First-principles data

Compound & Space group & Case & Method & Remark & Result \\
\hline
zincblende Ge$_{0.5}$Si$_{0.5}$ & F$\bar{4}$3m, #216 & oxygen in an interstitial position (O$_\text{i}$), ordered structure, neutral defects at 1 × 10²⁰ cm⁻³, 300 K, RTA & r2SCAN + T-matrix and Boltzmann transport & this method missed its lab check; the real, disordered material conducts heat much less well; rough, as an atom is too loosely held to be harmonic & frequency below which phonons carry 50% of the heat 1.7 THz; phonon mean free path (MFP) at which cumulative κ reaches 50% of the total 750 nm \\
amorphous InGaZnO4 of low density (4.75 g/cm³) & - & O atom (bonded to 3 In; 2.66 Å from the defect) at an O vacancy holding one H (charge -1; as H on metal; the missing O was bonded to 3 In; nearest metals In at 1.6 Å, In at 1.9 Å, In at 2.1 Å, Zn at 3.0 Å and Zn at 3.3 Å) & DFT-r2SCAN & not checked against measurements; a learned potential made the glass; it may ionize in a larger cell; metals trap two of the electrons, and in HSE06 such forms are almost never as stable as charge +1; without the cell's charged background, about 0.2 eV higher per unit of positive charge; with the core hole its sign may differ & O 1s binding energy shift in the initial-state approximation, relative to the O mean in the pristine film -0.76 eV; initial-state ΔBE(O 1s) vs. the same atom without the defect -0.18 eV \\
H-decorated dangling bond on an N atom bonded to two Ga and one Al near the interface between Al$_{2}$O$_{3}$ and the Al$_{0.25}$Ga$_{0.75}$N(0001) substrate & - & 1.3 Å from the Al$_{2}$O$_{3}$/N-face Al$_{0.25}$Ga$_{0.75}$N(000$\bar{1}$) interface (interface 2), on the Al$_{0.25}$Ga$_{0.75}$N side & HISS & one site in one model; a lower structure may be missing; not checked against measurements & H binding energy at fixed charge state q = 0 (free-atom reference, positive = bound) 4.83 eV; E$_{bind}$(H) (relative to the isolated atom, ε$_{F}$ at the VBM of Al$_{0.25}$Ga$_{0.75}$N, positive if exothermic) 4.83 eV; BE w.r.t. free H atom (positive = bound, midgap E$_{F}$ in Al$_{0.25}$Ga$_{0.75}$N) 4.55 eV; BE w.r.t. free H atom (positive = bound, E$_{F}$ at Al$_{0.25}$Ga$_{0.75}$N CB edge) 2.25 eV \\
gas-phase dissociative electron attachment e⁻ + SnMeF2 → SnMeF + F⁻ & - & - & PBE0-D3(BJ)//ωB97X-D3(BJ) & not checked against measurements & thermochemical reaction threshold ΔE(0 K) 0.32 eV \\
A-lanthanum sesquioxide & - & oxygen self-interstitial (O$_\text{i}$), charge +1, spin 1/2, about Ci symmetry, nucleus: O with 4 La at 2.38 to 2.41 Å and 1 O at 2.60 Å, 2.6 Å from the atom with the most spin, mean of 2 alike & PBEsol on HSE06 geometries & this charge is never the stable one & isotropic hyperfine parameter a for ¹⁷O -3.65 MHz; axial component of the ¹⁷O hyperfine tensor, (A∥ − A$_{iso}$)/2 -8.09 MHz; e²qQ/h for ¹⁷O -0.74 MHz; atomic spin population (Voronoi partitioning) 0.053 electrons \\
gas-phase reaction SnH3(NEt2) → SnH2 + HNEt2 & - & - & transition-state theory on ωB97M(2)//PBE0-D3(BJ) & not checked against measurements & base-10 logarithm of the high-pressure limiting rate constant (in s⁻¹) at 200 °C -7.6; base-10 logarithm of the high-pressure limiting rate constant (in s⁻¹) at 300 °C -4.0; base-10 logarithm of the high-pressure limiting rate constant (in s⁻¹) at 400 °C -1.4 \\
the gas-phase reaction CoCp(CO)(PF3) → CoCp(PF3) + CO & - & - & a collision-limit estimate on r2SCAN-D4//PBE0-D3(BJ) & not checked against measurements & log10 of an upper bound on the high-pressure rate constant in s⁻¹ at 200 °C -3.4; log10 of an upper bound on the high-pressure rate constant in s⁻¹ at 300 °C 0.4; log10 of an upper bound on the high-pressure rate constant in s⁻¹ at 400 °C 3.2 \\
the gas-phase reaction Sb(SiMe3)3 + H2O → Sb(SiMe3)2(OH) + SiHMe3 & - & - & transition-state theory on ωB97M(2)//PBE0-D3(BJ) & not checked against measurements; the barrier from the reactants' complex may be much higher & base-10 logarithm of the per-molecule reaction rate in s⁻¹ at 200 °C and p(co-reactant) = 100 Pa -23.1; base-10 logarithm of the per-molecule reaction rate in s⁻¹ at 300 °C and p(co-reactant) = 100 Pa -18.6; base-10 logarithm of the per-molecule reaction rate in s⁻¹ at 400 °C and p(co-reactant) = 100 Pa -15.3 \\
Al(CH$_{3}$)/Ru(0001) adsorption system & - & - & rev-vdW-DF2 & - & d(Al_ads–Ru_surf), shortest 2.56 Å; Al–C bond distance in the adsorbate 1.96 Å; C–H bond distance in the adsorbate 1.10 Å \\
niobium(II) sulfide & P$\bar{6}$m2, #187 & monocrystalline, zero surface specularity, mean over crystallographic orientations & RPBE + a Boltzmann size-effect model & not checked against measurements; its bulk resistivity comes from a calculation that missed its lab check & resistivity at 295 K for a film thickness of 5 nm 29.7 μΩ cm; resistivity at 295 K for a film thickness of 10 nm 25.4 μΩ cm; resistivity at 295 K for a film thickness of 20 nm 23.3 μΩ cm; resistivity at 295 K for a film thickness of 50 nm 22.2 μΩ cm \\
amorphous oxide with a metal composition of In:Ga:Zn = 2:1:1 & - & O atom (bonded to 1 In and 2 Ga; 2.75 Å from the defect) at interstitial H (charge -1; as a hydroxyl; nearest metals In at 2.5 Å, In at 2.7 Å, Zn at 2.7 Å, In at 2.8 Å and Ga at 3.0 Å) & DFT-r2SCAN & such values missed their lab check; a learned potential made the glass; metals trap two of the electrons, and in HSE06 such forms are almost never as stable as charge +1; includes a lasting rearrangement of the glass & ¹⁷O quadrupole coupling constant (C_Q) 6.03 MHz; EFG asymmetry parameter η 0.23 \\
rutile-type TiO$_{2}$ & - & epitaxial (111) film, 25% of the misfit to WO$_{2}$ accommodated elastically, space group C2/c, undistorted rutile axes with a ≤ b & DFT (LDA) & not checked against measurements & unit-cell edge length a 4.594 Å; lattice parameter b 4.594 Å; c 2.909 Å; V$_{f}$.u. 30.69 Å^3; largest cell-angle deviation Δθ$_{max}$ from 90° 0.9 ° \\
the reaction CH2CH* + O* → CH2C* + OH* on Pt(111) & - & - & optB88-vdW//rev-vdW-DF2 & the same calculation in rev-vdW-DF2 missed its lab check & activation energy E$_{a}$ (reference: reactants adsorbed separately) 1.41 eV \\
gas-phase reaction ZnMe2(OMe2) → ZnMe2 + Me2O & - & - & r2SCAN-D4//PBE0-D3(BJ) & not checked against measurements & reaction enthalpy for bond cleavage at 298 K 24.4 kJ mol⁻¹ \\
gas-phase reaction W(vtms)(CO)5 → W(CO)5 + SiMe3(vinyl) & - & vtms: vinyltrimethylsilane & ωB97M-V//PBE0-D3(BJ) & this method missed its lab check & reaction enthalpy for bond cleavage at 298 K 149.7 kJ mol⁻¹; Gibbs free energy of reaction at 298 K and 1 bar 93 kJ mol⁻¹; Gibbs free energy of reaction at 500 K and 1 bar 53 kJ mol⁻¹; Gibbs free energy of reaction at 700 K and 1 bar 13 kJ mol⁻¹ \\
bare, unpassivated (001) surface of the monoclinic polymorph of HfO$_{2}$ & - & O atom (in C5H7O2; bonded to C, and to 2 Hf of the surface) of reacted acetylacetone (enol) (split into C5H7O2 (on Hf) and H (on O)), adsorbate coverage of 0.95 per nm² & r2SCAN ΔSCF on r2SCAN+rVV10 geometries & not checked against measurements; the surface is metastable, as it has a lower form; other products may be lower & O 1s binding energy shift relative to O bonded to C in gas-phase acetylacetone 1.04 eV; initial-state part of the O 1s shift (relative to O bonded to C in gaseous Hacac) 2.42 eV; final-state (screening) part of the O 1s shift (relative to O bonded to C in gaseous Hacac) -1.38 eV \\